DFT results

DFT-HSE06 run on LiAlSe₂ in I4̄2d finished: heat of formation = -1.25 eV atom⁻¹
PET-OMAD-S (machine-learned potential) run on rorisite (CaFCl), +1.2% biaxial strain in the (001) plane finished: E_strained − E_unstrained = 1.172 meV per atom, mean in-plane stress (negative in compression) = 0.930 GPa
DFT-PBEsol run on Fe₃Co₃Ni in Fmm2 finished: heat of formation = 0.04 eV atom⁻¹
DFT-PBEsol run on Zn₄Cu₃ in I4/mmm finished: average volume per atom = 12.6 Å³/atom
DFT-PBEsol run on Cd₂Pb₃Sn₃S₈ in Pmm2, +1% uniaxial strain along [100] finished: calculated electronic band gap = 0.00 eV
DFT-HSE06 run on TiBi₂RuO₆ in R3 finished: me* = 0.41 mₑ
r2SCAN+D3(BJ) run on Ti₃Se₅Te in R3, on the lattice of Hf3Se5Te finished: average distance from each atom to its closest neighbor = 2.611 angstrom, average of the 6 shortest interatomic distances from the Ti site = 2.636 angstrom
WC run on Ca3PbSe4 in Imma finished: calculated electronic band gap = 1.64 eV
DFT-r2SCAN run on C₁₀F₄N₄S₄ in P2₁/c (remark: doubtful: it includes the strain energy of another functional's geometry) finished: heat of formation = -0.21 eV atom⁻¹
SevenNet-l3i5 (machine-learned potential) run on Cu₂InGaSe₂Te₂ in C2 finished: compression modulus = 52 GPa
HSE06@PBE run on MgSn₅O₆ in P4mm, +1% biaxial strain in the (001) plane finished: calculated electronic band gap = 1.08 eV
N12 run on Hf₂Zr₂Al₃ in P6/mmm, +2% biaxial strain in the (0001) plane finished: average volume per atom = 19.8 Å³/atom
PET-OMAD-S (machine-learned potential) run on Pb₄SSe₃ in Cmmm finished: compression modulus = 49 GPa
PET-OMAD-S (machine-learned potential) run on MAX-phase Ti₂GaC, +2.4% uniaxial strain along [0001] finished: average volume per atom = 13.6 Å³/atom
revTPSS run on MnCr5 in Cmmm, on the lattice of MoCr5 finished: density of states within about 0.2 eV of the Fermi energy = 1.094 states/eV per atom
PET-OMat-S (machine-learned potential) run on Pb4PSbBr2 in P2/m finished: heat of formation = -0.40 eV atom⁻¹
rev-vdW-DF2 run on W2TiMoS8 in P3m1, -1.6% biaxial strain in the (0001) plane finished: E_strained − E_unstrained = 7.909 meV per atom, mean in-plane stress (negative in compression) = -4.468 GPa
DD-PBE0 run on C₅H₃Cl₂N in Fmm2 finished: calculated electronic band gap = 6.44 eV
DFT-r2SCAN run on PtRhNiAl₃ in P4mm, -2.4% uniaxial strain along [110] finished: mean lateral strain ε_lat = 0.941 %
DFT-PBEsol run on Rh5Pt in P-62m, on the lattice of Pd5Pt finished: compression modulus = 209 GPa
DFT-HSE06 run on InGa₄AlP₆ in Pmm2 finished: calculated lowest direct band-gap energy E_dir = 2.289 eV, 50th-percentile optical transition energy = 5.481 eV
DFT-PBEsol run on Hf₃ZrRu₄ in C2/m finished: heat of formation = -0.73 eV atom⁻¹
PET-OMAD-S (machine-learned potential) run on KBaMo₆Se₆ in P6̄ finished: Hill shear modulus = 29.13 GPa, VRH Young's modulus = 71.62 GPa, second-order elastic constant C11 = 61.77 GPa, second-order elastic constant C12 = 21.58 GPa, second-order elastic constant C13 = 16.16 GPa, second-order elastic constant C33 = 213.5 GPa
rSCAN run on TiAgGa in P6₃/mmc finished: density of states within about 0.2 eV of the Fermi energy = 0.857 states/eV per atom